CaSb2F12 (space group C2), neutral O in an interstitial position (O_{i}), periodic cell with 45 atoms / rVV10 / maximum host-atom displacement: 1.120 Å
HfZr2TiTe8 (space group P2/m) / rVV10 / cell volume per atom: 30 Å³ per atom
V2MoSi (space group Ama2), neutral Mo vacancy, 32-atom cell, from the pure elements / PBEsol / ΔEf: 3.1 eV
Cu2GaAlSe4 (space group I-42m), Cd incorporated on the Al sublattice (CdAl), site fraction 1/5 / PBEsol / substitutional energy: 1.0 eV
ordered AlP0.5As0.5 (space group C2/m), neutral Al vacancy (VAl) (next to 2 Al, 2 As and 4 P), 32 atoms per supercell, pure elements as reference / r2SCAN+SOC (remark: doubtful: it includes the strain energy of another functional's geometry) / ΔEf: 1.8 eV
Ba2PbSc4O9 (space group R-3m) / PBEsol (remark: doubtful: the cell and its end members may not have kept one structure) / E_mix (ref. Ba3Sc4O9 and Pb3Sc4O9, both R-3m): 26.83 meV/atom
Zn4AuP7 (space group P1), two solute atoms far from each other / r2SCAN+SOC (remark: doubtful: it includes the strain energy of another functional's geometry) / pair interaction energy E_int (negative values indicate attraction): -0.087 eV
Si8C7Ge (space group F-43m), neutral C-on-Si antisite (4-fold site), 64-atom cell, from the pure elements / PBEsol / ΔEf: 4.9 eV
Cu6Zn6In (space group C2/m), neutral Cu on the Zn site (CuZn) (site 3 of 3), periodic cell with 26 atoms / HSE06 / near-Fermi-level density of states (DOS, window half-width ≈ 0.4 eV): 0.197 states/eV per atom
(100)-oriented AuAsO4 surface (space group I-4), film thickness 15.1 Å / LDA (remark: doubtful: it includes the strain energy of another functional's geometry) / surface energy: 0.4 J/m²
(100)-oriented FePt3 surface (space group I4/mmm), film thickness 3.9 Å / r2SCAN / magnetic moment per atom: 1.2 μB per atom
Sc4ZrN4 (space group I4/m), In incorporated on the Sc sublattice (InSc), site fraction 1/16 / PBEsol / near-Fermi-level density of states (DOS, window half-width ≈ 0.4 eV): 0.349 states/eV per atom
Heusler Co2MnGa (space group Fm-3m) / r2SCAN / near-Fermi-level density of states (DOS, window half-width ≈ 0.4 eV): 0.793 states/eV per atom / spin polarization near the Fermi level: 8.60 % / largest local magnetic moment (spin contribution): 3.007 μ_B [experimental value: ordered moment = 3 μB (L21, for Mn)]
Y3PdAg2 (space group P-3m1) / r2SCAN / calculated bandgap: 0.0 eV
LaY3Bi2AsTe (space group C2/m) / MACE-MPA-0 (machine-learned potential) / G_VRH: 33.05 GPa / Hill-averaged Young's modulus: 82.84 GPa / largest normal-mode wavenumber at the simulation cell's Brillouin-zone center: 173.8 cm^-1 / E_mix (ref. La4Bi2AsTe and Y4Bi2AsTe, both P2/m): 22.50 meV/atom / Poisson's ratio (Hill): 0.253 / vL (polycrystal): 3.789 km s⁻¹
Ta4W2Mo3 (space group P-3m1) / PBEsol / calculated bandgap: 0.0 eV